DFT results

## NaIBr2 (space group P6_3/mmc, hexagonal)
LDA results
hole mass (harmonic mean over directions): 1.181 m_e
elastic constant C11: 16.73 GPa
elastic constant C12: 12.35 GPa
elastic constant C13: 19.59 GPa
elastic constant C33: 73.38 GPa

## RbAuF6 (space group R-3, rhombohedral)
vdW-DF-C09 results
hole mass (harmonic mean over directions): 4.610 m_e
shear modulus (Hill average): 15.81 GPa
Young's modulus (Hill average): 40.39 GPa
elastic constant C11: 56.05 GPa
elastic constant C12: 20.94 GPa

## CsKMg2Sb2 (space group P4mm)
PBEsol results
hole mass (harmonic mean over directions): 0.470 m_e
shear modulus (Hill average): 11.99 GPa
Young's modulus (Hill average): 29.85 GPa
elastic constant C11: 50.50 GPa
elastic constant C12: 6.95 GPa

## BePbZn2S4 (space group I-42m, tetragonal)
r2SCAN results
hole mass (harmonic mean over directions): 0.532 m_e

## Cu2CdGeTeSSe2 (space group Cm, monoclinic)
HSE06 results
hole mass (harmonic mean over directions): 0.258 m_e
energy of mixing from Cu2CdGeS2Se2 and Cu2CdGeTe2Se2 in the Fmm2 structure: 1.595 meV/atom

## SnC2N4 (space group Pn-3m, cubic)
GLLB-SC results
remark: doubtful
hole mass (harmonic mean over directions): 3.195 m_e

## Zn4Cd2Te5Se (space group Cm, monoclinic)
r2SCAN results
hole mass (harmonic mean over directions): 0.265 m_e
highest zone-centre vibration of the computed cell: 189.3 cm⁻¹
energy of mixing from Cd6Te5Se and Zn6Te5Se in the Cm structure: 12.26 meV/atom

## ordered AlAs0.5Sb0.5 (space group R3m, rhombohedral)
vdW-DF-cx results
hole mass (harmonic mean over directions): 0.203 m_e

## ZnZrO3 (space group Pnma, orthorhombic)
PBEsol results
hole mass (harmonic mean over directions): 0.975 m_e
shear modulus (Hill average): 79.50 GPa
Young's modulus (Hill average): 208.5 GPa
Poisson's ratio (Hill average): 0.311
longitudinal speed of sound in a polycrystal: 6.959 km/s

## Rb2Ra2O3 (space group C2/m, monoclinic)
PBEsol results
remark: doubtful
hole mass (harmonic mean over directions): 1.910 m_e

## TlPbGaF6 (space group P3)
r2SCAN results
hole mass (harmonic mean over directions): 1.847 m_e
shear modulus (Hill average): 12.92 GPa
Young's modulus (Hill average): 31.85 GPa
elastic constant C11: 57.80 GPa
elastic constant C12: 29.07 GPa

## NaGaIn2Cl6 (space group R-3, rhombohedral)
PBEsol results
hole mass (harmonic mean over directions): 0.995 m_e
shear modulus (Hill average): 5.98 GPa
Young's modulus (Hill average): 16.28 GPa
Poisson's ratio (Hill average): 0.361
longitudinal speed of sound in a polycrystal: 2.802 km/s